Calculated properties

[DFT-PBEsol] A15 Nb3Al (space group Pm-3n): D(E) averaged from about 0.4 eV below to about 0.4 eV above E_F = 1.285 states/eV per atom
[DFT-PBE] Ti2HfCN2 (space group Imm2): D(E) averaged from about 0.4 eV below to about 0.4 eV above E_F = 0.339 states/eV per atom
[DFT-PBEsol] InBNSb (space group R3m, #160), neutral Sb on the In site, periodic cell with 28 atoms: D(E) averaged from about 0.4 eV below to about 0.4 eV above E_F = 0.184 states/eV per atom
[DFT-PBEsol] Co₆MoTa (space group P4/mmm, #123), Ta-site Sc, substituted fraction x = 1/4: D(E) averaged from about 0.4 eV below to about 0.4 eV above E_F = 1.001 states/eV per atom
[DFT-PBE] CuFeOSe (space group P3m1) (remark: not the ground state): D(E) averaged from about 0.4 eV below to about 0.4 eV above E_F = 0.709 states/eV per atom, spin polarisation of the electronic states near the Fermi level = -48.11 %, highest spin moment of any atom = 3.278 Bohr magnetons
[DFT-r2SCAN] WMoNb₂Ta₂P₆ (space group Amm2, #38): D(E) averaged from about 0.4 eV below to about 0.4 eV above E_F = 0.333 states/eV per atom, mixing energy relative to TaNbMoP₃ and TaNbWP₃ in the Amm2 structure = -0.466 meV/atom
[MS2] HfZrN2 (space group C2/m): D(E) averaged from about 0.4 eV below to about 0.4 eV above E_F = 0.312 states/eV per atom
[DFT-r2SCAN] GaInTe₂ (space group Pm, #6), neutral missing Ga atom (site 3 of 3), periodic cell with 24 atoms (remark: doubtful): D(E) averaged from about 0.4 eV below to about 0.4 eV above E_F = 0.327 states/eV per atom
[DFT (LDA)] Pt₂SSe₃ (space group P3m1, #156), Se-site Br (site 1 of 3), substituted fraction x = 1/12: D(E) averaged from about 0.4 eV below to about 0.4 eV above E_F = 0.298 states/eV per atom
[DFT-r2SCAN] SnGe₉ (space group Cm, #8), neutral missing Ge atom (site 3 of 9), periodic cell with 30 atoms: D(E) averaged from about 0.4 eV below to about 0.4 eV above E_F = 0.177 states/eV per atom
[PBE+D3(BJ)] InAlGa₂As₃Sb (space group Pmm2, #25): D(E) averaged from about 0.4 eV below to about 0.4 eV above E_F = 0.027 states/eV per atom
[GFN1-xTB (tight binding)] WNbS₄ (space group P6̄m2, #187): D(E) averaged from about 0.4 eV below to about 0.4 eV above E_F = 0.492 states/eV per atom
[DFT (LDA)] α-MoGe₂: D(E) averaged from about 0.4 eV below to about 0.4 eV above E_F = 0.147 states/eV per atom
[DFT-PBEsol] NbTaC₂ (space group P1, #1), Nb-site Mo (site 2 of 3), substituted fraction x = 1/6: D(E) averaged from about 0.4 eV below to about 0.4 eV above E_F = 0.335 states/eV per atom
[DFT-r2SCAN] CuAl3 (space group P4/mmm), In substituting for Al (next to 12 Al), 1 in 24: D(E) averaged from about 0.4 eV below to about 0.4 eV above E_F = 0.323 states/eV per atom
[DFT-PBE] MoTe₂, neutral missing Te atom (site 2 of 2) in a sheet, periodic cell with 36 atoms: D(E) averaged from about 0.4 eV below to about 0.4 eV above E_F = 0.319 states/eV per atom